DFT results

We ran RPBE//rev-vdW-DF2 on the reaction Mo(C2H5)F* → MoF* + C2H5* on Mo(110) and found that its E_a from the adsorbed reactant is 0.59 eV.
We ran DFT (r2SCAN) on an O atom (bonded to 4 In; 2.70 Å from the defect) at an O vacancy holding one H (charge +1; as H on metal; the missing O was bonded to 3 In and 1 Ga; nearest metals In at 2.2 Å, In at 2.2 Å, In at 2.3 Å, Ga at 2.4 Å and In at 3.1 Å) in amorphous In-Ga-Zn oxide (In:Ga:Zn = 4:1:1) (remark: not checked against measurements; a learned potential made the glass; without the cell's charged background, about 0.2 eV higher per unit of positive charge; with the core hole its sign may differ) and found that its ΔE_B(O 1s, initial state) with respect to the pristine-film O average is 0.39 eV and its initial-state contribution to the O 1s binding energy shift, referenced to the same atom with no defect present is 0.27 eV.